- VRh₄Pt₄ (space group I4/mmm), (110) surface plane, 17.3 Å film: DFT (PBEsol) density of states within about 0.2 eV of the Fermi level 0.946 states/eV per atom
- Fe₃PtNi₄ (space group I4/mmm): DFT (PBEsol) density of states within about 0.4 eV of the Fermi level 0.846 states/eV per atom, spin polarisation near the Fermi level -54.17 %, largest spin moment on one atom 2.827 μB